DFT results

intermetallic PdNiSn4 in #123
functional: rSCAN
remark: doubtful: it includes the strain energy of another functional's geometry
formation energy: -0.22 eV/atom

LaYGeN2O2 in #156
functional: GGA-PBEsol
formation energy: -1.84 eV/atom

cadmium mercury zinc telluride (CdHg2ZnTe4) in #160
functional: LDA
remark: doubtful: it includes the strain energy of another functional's geometry
formation energy: -0.12 eV/atom

intermetallic Nb2Fe2In in #127
functional: r²SCAN
formation energy: 0.17 eV/atom

silver bismuth gallium selenide (Ag3BiGa2Se6) in #82
functional: PBEsol+D3(BJ)
remark: doubtful: it includes the strain energy of another functional's geometry
formation energy: -0.14 eV/atom

CaCdGa3 in I-4m2
functional: r²SCAN
formation energy: -0.38 eV/atom

PbHfO3 in I4/m
functional: r²SCAN
formation energy: -2.78 eV/atom

LiAlTiSe4 in I-4
functional: SCAN
formation energy: -1.13 eV/atom

intermetallic HfTa2W8 in #12
functional: rev-vdW-DF2
remark: doubtful: it includes the strain energy of another functional's geometry
formation energy: -0.04 eV/atom

intermetallic Mg2Au2Ga in #71
functional: PET-OMat-S (machine-learned potential)
formation energy: -0.44 eV/atom

rubidium lithium tungsten oxide (RbLiWO4) in #173
functional: GGA-PBEsol
formation energy: -2.26 eV/atom

gold tin bismuth antimonide (Au4Sn2BiSb) in #66
functional: GGA-PBEsol
formation energy: -0.08 eV/atom